Computed values

InSbS [P3m1] was studied in r2SCAN+rVV10, where its energy of formation equals -0.42 eV per atom. HfTi₂N₃ [I4/mmm] was studied in r2SCAN, where its energy of formation equals -1.91 eV per atom. Measurements on MoO3 (orthorhombic MoO3 type, Pnma) find a formation enthalpy of -180.3 kcal/mol (298 K). MoO₃ [Pnma] was studied in r2SCAN+U, where its energy of formation equals -1.85 eV per atom. K4CuCl5 [C2/m] was studied in r2SCAN, where its energy of formation equals -1.88 eV per atom. Sr6Mg2Sb2Te5 [P-3m1] was studied in r2SCAN+rVV10, where its energy of formation equals -1.65 eV per atom. Within r2SCAN+rVV10, CaAl₂Se₄ [P-3m1] is found to have an energy of formation of -1.31 eV per atom. Within PBEsol, NbNi₆Si [Pm-3m] is found to have an energy of formation of -0.38 eV per atom. Within r2SCAN, InO [I4/mmm] is found to have an energy of formation of -1.55 eV per atom.